compound; space group; case; method; remark; result; measured
monoclinic Ac2O6Os(10-4) surface; P21/c; -; r²SCAN+rVV10; -; specific surface energy 0.98 J m-2; -
1T-chromium ditelluride; -; -; r²SCAN+rVV10; -; area-normalized exfoliation energy 27.54 meV Å⁻²; -
alpha′-Ag3In(111) surface; -; -; r2SCAN; -; WF 4.41 eV; -
orthorhombic AuBaNSr; Cmcm; -; HSE06; -; "computed minimum vertical gap between the valence and conduction bands 0.13 eV; computed band gap with SOC 0.18 eV"; -
LiFeO2; P41212; -; r²SCAN+U; -; "max. atomic moment 3.71 Bohr magnetons; magnetisation μ0M 0.00 T; E(lowest non-FM order) − E(FM) -262 meV per magnetic atom"; LiFeO2 (tetragonal, I41/amd): ordered moment = 4.5 μB (for Fe, 77 K)
hexagonal B3Re2(10-10) surface; P63/mmc; -; r2SCAN; -; WF 5.03 eV; -
hexagonal Ni2S6Ta9(21-30) surface; P-62m; no spin; r2SCAN; -; specific surface energy 1.50 J m-2; -
monoclinic NiO32Sr3V12; Cm; -; r²SCAN+U; the magnetic order is undecided; net spin moment 0.04 μB/atom; -
Ta3Mo3N4; P4mm; (001) surface; BEEF-vdW, on RPBE's structures; -; ΔE_CO* (BEEF-vdW) -0.83 eV; -
CsCl-type InY; -; -; r2SCAN; -; enthalpy of formation -0.60 eV/atom; -
CdGa4P4S; R3m; (11-20) surface; r²SCAN+rVV10; -; specific surface energy 0.92 J m-2; -
tetragonal GeRh5Ta2; P4/mmm; -; r2SCAN; -; B0 262 GPa; -
Bi2GeSe4; R3m; (0001) surface; r²SCAN+D4; -; specific surface energy 0.15 J m-2; -
tetragonal CdGa2GeN4; I-42m; -; HSE06; -; computed band gap 2.44 eV; -
CaThV2O8; I-4m2; -; r²SCAN+U; -; net spin moment 0.00 μB/atom; -
tetragonal InSb2Te(100) surface; P4/mmm; -; r2SCAN; -; non-dissociative H2O adsorption energy with the r2SCAN functional -0.19 eV; -